Calculated properties

| compound | space group | method | result |
|---|---|---|---|
| La3SbO7 | Cmcm, No. 63 | HSE06 | calculated E_g 4.62 eV |
| AgCdSb2Se3S2 | R3m, No. 160 | r2SCAN+rVV10 | volume per atom 25.7 Å3/atom |